| crystal | system | theory | remark | Cu 2p3/2 XPS peak position on a Fermi-referenced binding-energy scale calibrated with one measured line [eV] | Cu 2p3/2 CLS relative to the substrate component [eV] | initial-state contribution to the Cu 2p3/2 core-level shift relative to the substrate peak [eV] | ΔBE_final(Cu 2p3/2) vs. substrate peak [eV] |
|---|---|---|---|---|---|---|---|
| bare Cu(111) surface | surface Cu atom (bonded to 9 Cu, and to Cl of the adsorbate; 0.1 Å above the adsorbate-free surface's top heavy atom; one of 2 alike) beside intact adsorbed SbCl3, adsorbate coverage of 1.14 per nm² | r2SCAN ΔSCF on r2SCAN+rVV10 geometries | its lab check passed, but had no case like this; at best metastable, as a reacted form is lower | 932.65 | -0.15 | -0.24 | 0.09 |